Calculated properties

| crystal | space group | system | method | remark | result |
|---|---|---|---|---|---|
| WV2TiSi8 | P2 | - | GGA-PBEsol | - | DOS within ~0.4 eV of EF 0.414 states/eV per atom |
| AlZn7Ba2 | P-4m2 | - | HSE | - | compression modulus 41 GPa |
| Hf2NiSi2 | P4/mbm | - | GGA-PBEsol | - | formation energy from the elements -0.8 eV per atom |
| Pb4Se3Te | P21/m | (100) surface, 10.1 Å film | BLYP | doubtful: it includes the strain energy of another functional's geometry | surface energy per unit area 0.2 J/m2 |
| IrSr4O6 | R-3c | - | HSE | - | theoretical largest gap near EF 2.336 eV; theoretical energy gap between occupied and unoccupied states 1.102 eV; maximum local spin moment 0.695 μ_B |
| V2Sr2O7(110) slab | C2/m | 5.9 Å film | r²SCAN | - | ionization potential (IP) 6.3 eV |
| Al3Cu2Rh | P-3m1 | - | HSE | doubtful: it includes the strain energy of another functional's geometry | formation energy from the elements -0.6 eV per atom |
| Co2MoTi3Ge3 | Amm2 | - | BEEF-vdW | - | atomic volume 15 Å³ per atom |
| TiMn3 | P3m1 | neutral Mn vacancy (site 4 of 5), 36-atom cell, Mn-rich | PET-OMat-S (machine-learned potential) | - | formation energy E_f 2.0 eV |
| ordered CdS0.2Se0.8(100) slab | I-4m2 | 6.4 Å film | r2SCAN+rVV10 | - | ionization potential (IP) 5.9 eV |
| AlCu5Ni2 | Pbam | neutral Cu-site vacancy (site 3 of 3), 32-atom cell | r²SCAN | - | DOS within ~0.4 eV of EF 0.335 states/eV per atom |
| GeP | P-3m1 | sheet, 2 layers | rev-vdW-DF2 | - | reciprocal of the direction-averaged inverse hole effective mass 1.146 m_0 |
| AlZn | P4/nmm | neutral antisite Zn on the Al sublattice, 32-atom cell, Zn-rich | GGA-PBEsol | - | formation energy E_f 0.1 eV |
| RbBiF6 | R-3 | - | r2SCAN+D3(BJ) | - | theoretical energy gap between occupied and unoccupied states 3.865 eV |
| Ni3Pb2S2 | R-3m | neutral S vacancy, 28-atom cell | r²SCAN | - | mean outward relaxation of the nearest neighbours around the defect -0.058 Å; largest displacement magnitude among host-lattice atoms 0.248 Å |
| ordered Si0.5Sn0.5 | Fmmm | neutral interstitial H atom, 32-atom cell, Sn-rich | BEEF-vdW | doubtful: it includes the strain energy of another functional's geometry | formation energy E_f 0.4 eV |
| AgScSrSSe2 | Cmcm | - | GGA-PBEsol | - | electron effective mass 0.69 m_0 |
| Al3NiCoIr | Amm2 | neutral Co-site vacancy, 24-atom cell, from the pure elements | r2SCAN+rVV10 | doubtful: it includes the strain energy of another functional's geometry | formation energy E_f 1.1 eV |
| V2WTaS8 | P3m1 | - | r2SCAN+D3(BJ) | - | DOS within ~0.4 eV of EF 0.280 states/eV per atom; spin polarization ratio near the Fermi energy -17.74 %; maximum local spin moment 0.988 μ_B |
| β-MoGe2 | I4/mmm | - | DFT-LDA | - | DOS within ~0.4 eV of EF 0.256 states/eV per atom |
| Cu2BeBr4(100) slab | I-42m | 8.4 Å film | HSE | - | surface energy per unit area 0.1 J/m2 |
| TlKSe2(101) slab | I4/mcm | 13.2 Å film | WC | - | theoretical bandgap 1.3 eV |
| Cd3Hg2Se5 | R3m | (11-20) surface, 6.5 Å film | r²SCAN | - | surface energy per unit area 0.3 J/m2 |
| Pd3Mg2Sb(11-20) slab | P-3m1 | 9.1 Å film | HSE | - | work function φ 4.1 eV |
| Ni2PdCo(11-20) slab | R3m | 6.4 Å film | GGA-PBEsol | - | surface energy per unit area 2.3 J/m2 |
| Cr2CoSe4 | C2/m | - | r²SCAN | - | DOS within ~0.2 eV of EF 0.380 states/eV per atom; spin polarization ratio near the Fermi energy 47.03 %; maximum local spin moment 3.076 μ_B |
| TaAg2CuSSe3 | Cm | - | r²SCAN | - | average distance from Ag to its 4 nearest neighbors 2.625 Å; average distance from Cu to its 4 nearest neighbors 2.392 Å |
| Al2Ni9Mo | P4/mmm | - | r²SCAN | doubtful: it includes the strain energy of another functional's geometry | formation energy from the elements -0.3 eV per atom |
| Ba3Sr | Cmcm | (001) surface, 6.8 Å film | PET-OMAD-S (machine-learned potential) | - | surface energy per unit area 0.2 J/m2 |
| PdRb2N2O4Cl2(001) slab | Cmce | 11.6 Å film | HISS | - | theoretical lowest direct band-gap energy E_dir 4.638 eV |
| SnNb2Te6 | C2/m | - | HSE | - | DOS within ~0.4 eV of EF 0.423 states/eV per atom |
| CrB | Cmcm | (100) surface, 4.3 Å film | GGA-PBEsol | - | DOS within ~0.2 eV of EF 1.073 states/eV per atom |